DFT results

PdAsP (space group Cc)
functional: LDA
lattice constant a: 6.837 Å
lattice constant b: 5.989 Å
lattice constant c: 5.983 Å
β of the conventional cell: 121.3 °

Ga4Se3S (space group P3m1)
functional: PBE+D3(BJ)
lattice constant a: 3.737 Å
lattice constant c: 15.93 Å

HfSiC2 (space group R3m, No. 160)
functional: r2SCAN
lattice constant a: 3.299 Å
lattice constant c: 16.68 Å

α-iron
functional: LDA
lattice constant a: 2.755 Å
measured: a = 2.866 Å (α)

Sc3AlN4 (space group P4/mmm, No. 123)
functional: PBEsol
lattice constant a: 3.116 Å
lattice constant c: 8.727 Å

Sn3GeO8 (space group Cmmm, No. 65)
functional: PBEsol
lattice constant a: 6.610 Å
lattice constant b: 6.637 Å
lattice constant c: 6.268 Å
density: 6.724 g/cm³
mean distance to the nearest neighbour: 1.973 Å
mean distance from Ge to its 6 nearest neighbours: 1.925 Å

RhLiPb4 (space group I422, No. 97)
functional: PBEsol
lattice constant a: 6.846 Å
lattice constant c: 5.698 Å
density: 11.67 g/cm³
mean distance to the nearest neighbour: 2.901 Å
mean distance from Li to its 10 nearest neighbours: 2.911 Å

ScInN2 (space group P2/m, No. 10)
functional: PBEsol
lattice constant a: 5.576 Å
lattice constant b: 3.232 Å
lattice constant c: 10.66 Å
β of the conventional cell: 99.76 °

antimony selenide (Sb2Se3) (space group Pnma, No. 62), Ti dopant on a Sb site (6-fold site), doped with 12.5% titanium
functional: PBE+D3(BJ)
lattice constant a: 11.43 Å
lattice constant b: 3.940 Å
lattice constant c: 11.08 Å
mean distance from the doped site to its 6 nearest neighbours: 2.692 Å
change in volume per atom: -5.370 %

TaTi5C4Si2 (space group P3m1)
functional: r2SCAN
lattice constant a: 3.077 Å
lattice constant c: 17.76 Å

YScAl4N6 (space group Cm, No. 8), C dopant on a N site (next to 2 Al), doped with 8.33% carbon
functional: PBE
lattice constant a: 5.704 Å
lattice constant b: 10.17 Å
lattice constant c: 5.106 Å
mean distance from the doped site to its 2 nearest neighbours: 1.983 Å
change in volume per atom: 1.121 %

LiInBr2I2 (space group P2/m), Zn substituting for In, 1 in 4
functional: PBE+D3(BJ)
lattice constant a: 6.606 Å
lattice constant b: 4.026 Å
lattice constant c: 6.874 Å
mean distance from the doped site to its 6 nearest neighbours: 2.773 Å
change in volume per atom: -2.893 %

B3As2Sb (space group P3m1, No. 156), Si dopant on an As site (site 1 of 2), 1-in-8 replacement
functional: r2SCAN
lattice constant a: 3.488 Å
lattice constant c: 8.595 Å
mean distance from the doped site to its 4 nearest neighbours: 2.062 Å
change in volume per atom: -0.675 %

TaVN2 (space group P-6, No. 174)
functional: PBEsol
lattice constant a: 5.040 Å
lattice constant c: 5.633 Å

Se (space group P3121), Bi substituting for Se, 1 in 27
functional: PBE+D3(BJ)
lattice constant a: 4.072 Å
lattice constant c: 5.156 Å
mean distance from the doped site to its 2 nearest neighbours: 2.754 Å
change in volume per atom: 0.636 %

tellurium (Te) (space group P4/mmm, No. 123), substitutional Se (site 1 of 2), doped with 6.25% selenium
functional: PBEsol
lattice constant a: 3.142 Å
lattice constant c: 3.120 Å
mean distance from the doped site to its 6 nearest neighbours: 3.090 Å
change in volume per atom: -1.446 %